compound	space group	system	functional	remark	M_tot per cell [Bohr magnetons]	maximum local spin moment [Bohr magnetons]
Zn2CrAl3O8	R-3m	Co substituting for Cr, 1 in 4	r²SCAN	doubtful: the run may have ended in a false, metastable or unconverged electronic or spin state	13	3.060
Ta2O5	Pmmn	Ce atom occupying a Ta lattice site (CeTa), 12.5% Ce	HSE	doubtful	0.000	0.083